## WAu₄ [I4/m, #87], -1% uniaxial strain along [100]
DFT (r2SCAN) results
remark: doubtful: the average over energy may be far from the value at the Fermi level itself, and can even change the other way
near-Fermi-level density of states (DOS, window half-width ≈ 0.2 eV): 0.894 states/eV per atom